Simulation summary

## monolayer WSe2 on TaN(110)
r2SCAN+rVV10 with HSE06 band edges results
remark: this method failed a lab check: a barrier's change between two contacts, against spectra
φBn: 0.544 eV
φBp: 1.21 eV

## hexagonal Co (0001)/rhombohedral SnSb2Te4 (0001) stack
r2SCAN+rVV10 with HSE06 band edges results
remark: this method failed a lab check: a barrier's change between two metals on one substrate
φBn: -0.294 eV
φBp: 0.513 eV

## tetragonal Ni3P (110)/tetragonal Sr4P2O (110) stack
r2SCAN+rVV10 with HSE06 band edges results
remark: this method failed a lab check: a barrier's change between two metals on one substrate
φBn: 1.31 eV
φBp: 0.594 eV

## Cr3Si on AlGaAs2 (110)
r2SCAN with HSE06 band edges results
remark: this method failed a lab check: a barrier's change between two contacts on one III–V crystal; this method failed a lab check: a barrier's change between two nitrides or other such compounds on Si or Ge
φBn: 0.615 eV
φBp: 1.12 eV

## film of Mo (110) on ZnAl2O4 (001)
r2SCAN+rVV10 with HSE06 band edges results
φBn: 2.21 eV

## P63/mmc Hf3Al3C5(0001) on P-6m2 GaSe(0001), fit 2
r2SCAN+rVV10 with HSE06 band edges results
remark: this method failed a lab check: a barrier's change between two metals on one substrate
φBn: 0.795 eV
φBp: 0.985 eV

## Eu on BAs (001)
r2SCAN with HSE06 band edges results
remark: this method failed a lab check: a barrier's change between two contacts on one III–V crystal; this method failed a lab check: a barrier's change between two nitrides or other such compounds on Si or Ge
φBn: 1.12 eV
φBp: 0.638 eV

## Fm-3m TiN(100) on Fm-3m YN(100)
r2SCAN+rVV10 with HSE06 band edges results
remark: this method failed a lab check: a barrier's change between two metals on one substrate
φBn: -0.212 eV
φBp: 1.28 eV